formula, symmetry, theory, result
LiAlGeS₄, "I4̄, No. 82", DFT (r2SCAN), mean Li Bader volume 3.8 Å³; mean Al Bader volume 5.3 Å³; mean Ge Bader volume 12.9 Å³; mean S Bader volume 32.1 Å³
yttrium borate (YBO₃), "R3̄c, No. 167", DFT (r2SCAN), mean Y Bader volume 12.5 Å³; mean B Bader volume 1.6 Å³; mean O Bader volume 15.1 Å³
YSc₂Zn₃, "P4/mmm, No. 123", DFT (r2SCAN), mean Y Bader volume 17.2 Å³; mean Sc Bader volume 12.5 Å³; mean Zn Bader volume 25.5 Å³
BaSrPdF6, Aea2, DFT (r2SCAN), mean Ba Bader volume 23.5 Å³; mean Sr Bader volume 17.0 Å³; mean Pd Bader volume 18.1 Å³; mean F Bader volume 15.2 Å³
CsNiScF₆, "Imma, No. 74", r2SCAN+U, mean Cs Bader volume 39.0 Å³; mean Ni Bader volume 8.7 Å³; mean Sc Bader volume 8.0 Å³; mean F Bader volume 15.3 Å³
Ni₂PdSe₄, "P1̄, No. 2", DFT (r2SCAN), mean Ni Bader volume 11.7 Å³; mean Pd Bader volume 16.3 Å³; mean Se Bader volume 22.2 Å³
V₂FePt, "P4/mmm, No. 123", DFT (r2SCAN), mean V Bader volume 10.5 Å³; mean Fe Bader volume 12.9 Å³; mean Pt Bader volume 20.9 Å³
Sc₂Zn₃Al, "Fmmm, No. 69", DFT (r2SCAN), mean Sc Bader volume 12.1 Å³; mean Zn Bader volume 21.1 Å³; mean Al Bader volume 17.2 Å³
Rb₂NpCl₈, "C2/m, No. 12", r2SCAN+U, mean Rb Bader volume 28.9 Å³; mean Np Bader volume 18.3 Å³; mean Cl Bader volume 34.3 Å³
ScPd₁₄Te, "P4/mmm, No. 123", DFT (r2SCAN), mean Sc Bader volume 9.8 Å³; mean Pd Bader volume 15.7 Å³; mean Te Bader volume 17.8 Å³
Ca3LaCo8P8, P4/mmm, DFT (r2SCAN), mean Ca Bader volume 11.9 Å³; mean La Bader volume 20.8 Å³; mean Co Bader volume 11.6 Å³; mean P Bader volume 17.6 Å³
Ca₃SnN, "Pm3̄m, No. 221", DFT (r2SCAN), mean Ca Bader volume 14.5 Å³; mean Sn Bader volume 52.8 Å³; mean N Bader volume 20.3 Å³